Simulation summary

r2SCAN+rVV10 shifted to the HSE06 gap run on K2HfSnTe4 (P2/m) finished: RI at 589 nm = 2.64
r2SCAN with spin–orbit coupling run on Ni2FeGe (P4/mmm) finished: local orbital moment on Fe for spin quantisation along the c axis = 0.059 Bohr magnetons, local orbital moment on Fe for spin quantisation along the a axis = 0.032 Bohr magnetons
DFT-r2SCAN run on RaFeAsO (P4/nmm) finished: Fe spin moment magnitude (with SOC) = 2.98 Bohr magnetons, O spin moment magnitude (with SOC) = 0.30 Bohr magnetons, net spin moment with SOC = 0.28 μB per formula unit
r2SCAN with spin–orbit coupling run on CaAl4Si2O10(OH)2 (Cc), holes (remark: The holes are so heavy that they may hop rather than move in bands, which the calculation assumes) finished: S at carrier concentration 1e+18 cm⁻³ and T = 600 K = 814 μV K⁻¹, S at carrier concentration 1e+19 cm⁻³ and T = 600 K = 616 μV K⁻¹, S at carrier concentration 1e+20 cm⁻³ and T = 600 K = 417 μV K⁻¹, S at carrier concentration 1e+21 cm⁻³ and T = 600 K = 215 μV K⁻¹